Computed values

r2SCAN+rVV10 predicts that C14H8N2O4 in Pc has a mean electron mass of 11.00 m_e.